Simulation summary

| formula | space group | system | functional | remark | result |
|---|---|---|---|---|---|
| ordered Ga1.75Al0.25O3 | P-1, #2 | Au interstitial (Au_i) | a hydrogen-like model (on r2SCAN's band mass) | a hydrogen-like estimate | defect's donor level, below the conduction-band bottom 0.04 eV |
| HfZr5N5 | C2/m | interstitial F | r2SCAN | - | binding energy of one added F atom 3.08 eV; volume that one added F atom takes up 3.0 Å³; change of the cell's net moment with one F atom added 0.00 μB |